| formula | system | theory | remark | net areal density of Hf atoms added per cycle at 400 °C [atoms/nm²] | net areal density of Si atoms added per cycle at 400 °C [atoms/nm²] |
|---|---|---|---|---|---|
| thermal ALD of HfSi on Si-terminated HfSi(210) (axes b < c < a) from Hf(CH3)2Cp2, then SiH4, then H2 | doses: 10 Pa for 2 s then 100 Pa for 10 s then 100 Pa for 10 s, with 5 s purges | a mean-field microkinetic model on r²SCAN+rVV10//rev-vdW-DF2 (worse than guessing on published processes) | this model missed its lab check; the model has no sink for the precursor's carbon, so any that stays limits growth; no growth of HfSi, with solid SiC favoured; that may be false, as this functional puts deposition too far uphill | 0.00 | 0.00 |